First-principles data

VSnO₄ (space group I4₁md) | GAM (remark: doubtful: the cell and its end members may not have kept one structure) | energy of mixing from SnO2 and VO2 in the P42/mnm structure 68.00 meV/atom